With PBEsol+DMFT, we obtain for A15 V₃Sn a largest lasting moment of a d shell in the paramagnet of 0.400 μB, a largest instantaneous moment of a d shell of 1.961 μB and a mass enhancement of the quasiparticles of 1.429.
Calculations on Hf2ZrVSe8 (P2/m) with PBEsol+DMFT yield a largest lasting moment of a d shell in the paramagnet of 1.357 μB and a largest instantaneous moment of a d shell of 2.103 μB.